Computed values

1. rhombohedral MnBi2FeO6 (space group No. 148): r2SCAN meta-GGA magnetic moment per atom 0.7 Bohr magnetons per atom
2. monoclinic CaPd6Sn6 (space group No. 12), Sb at the Sn position (site 2 of 3), substituted fraction x = 1/12: PET-OMat-S (machine-learned potential) substitution energy 0.3 eV
3. Y3Cu4Si4 (space group Immm): SevenNet-0 (machine-learned potential) formation energy -0.7 eV/atom
4. tetragonal K2Sc2Bi2Se (space group No. 139), neutral Sc vacancy defect, 35-atom simulation cell: r²SCAN+rVV10+SOC (remark: doubtful: the cell, or its vacuum, may be too small for this result) electronic DOS in a window of about ±0.4 eV centered on the Fermi energy 0.303 states/eV per atom
5. orthorhombic PtAg2Hg2Cu3 (space group No. 47): HSE06 hybrid DFT (remark: doubtful: it includes the strain energy of another functional's geometry) ΔH_mix relative to PtHg4Cu3 (Pmmm) and PtAg4Cu3 (Pmmm) -28.46 meV atom⁻¹
6. rhombohedral Ca2Rh3Ni (space group No. 166), Mn at the Ni position, substituted fraction x = 1/4: BEEF-vdW electronic DOS in a window of about ±0.4 eV centered on the Fermi energy 0.889 states/eV per atom, spin polarization near EF 2.60 %, net spin magnetisation per cell 2.675 μ_B, maximum spin magnetic moment on a single atom 3.149 μ_B
7. SnGe2 (space group I41/amd), (001) surface, 13.5 Å film, hydrogen-capped: HSE06 hybrid DFT theoretical energy gap 0.8 eV
8. monoclinic La4Pd2Sn5 (space group No. 12), Ca at the La position (15-fold site), substituted fraction x = 1/12: DFT (PBEsol) electronic DOS in a window of about ±0.4 eV centered on the Fermi energy 0.538 states/eV per atom